r²SCAN+rVV10 gives C$_{14}$H$_{18}$BrNO$_{3}$ (P$\bar{1}$, #2) an E(VB) − E(VB−1) of 0.06 eV.